Computed values

We ran DFT-r2SCAN on Ni4CuGe (space group C2/m) and found that its V/N is 11 A^3/atom.
We ran r²SCAN+rVV10 on I1 La1 Tl1 (space group P-3m1) and found that its V/N is 37 A^3/atom.